Simulation summary

We ran DFT-PBEsol on the band of the C-H stretch of CH2 bonded to two C (mixed with the symmetric C-H stretch of CH2 bonded to two C; one mode per cell) at the reacting site after the step O-H* + Ir(EtCp)(cod) → O-Ir(cod)* + EtCpH (cod = 1,5-cyclooctadiene) on hydroxylated α-cristobalite SiO2(101) (single silanols, 4.9 OH/nm²) (1.6 nm² cell) (remark: not checked against measurements; another conformer than in r2SCAN+rVV10; the product may have lower forms; rough, from few k-points) and found that its in-plane infrared intensity Ix + Iy per cell is 33 km/mol.
When a polar o-phase (Pca21) HfO2 (100) film with 6 layers of metal ions and vacuum on both sides (polar axis c, with 1 HF taken up on each face per 25 Å² cell) is calculated with HSE06 on r2SCAN+rVV10 geometries (remark: not checked against measurements; the bare film is only metastable; sensitive to the arrangement of H), the shift in bulk-based ionization potential from the bare-slab value (averaged over both surfaces) is 0.06 eV.